Computed values

When the decomposition step of surface-bound cyclic CH(O)CH₂CHCHCHCH to cyclic CCHCH₂CH(O)CHCH plus adsorbed H on Ru(10-15) is calculated with harmonic transition-state theory on RPBE//rev-vdW-DF2, the log10(kf/s⁻¹) at 200 °C is 7.0, the log10(kf/s⁻¹) at 300 °C is 8.1, the log10(kf/s⁻¹) at 400 °C is 8.9 and the log10 of the reverse rate constant in s⁻¹ at 300 °C, per site at unit coverages is 9.4.
When the reaction MoF* → Mo* + F* on Mo(110) precovered with 8.9 C per nm² (1.12 nm² cell) is calculated with harmonic transition-state theory on RPBE//rev-vdW-DF2 (remark: the surface itself rearranges; the layer rearranges into a higher form than its reference, and a lower one may exist; the layer has a lower arrangement that the search missed; the barrier may be too high, as the path starts above the reactants' lowest state; may include a further rebuilding of the surface; the barrier may be too low, as DFT didn't follow the whole path), the log10(kf/s⁻¹) at 200 °C is 2.3, the log10(kf/s⁻¹) at 300 °C is 4.0 and the log10(kf/s⁻¹) at 400 °C is 5.3.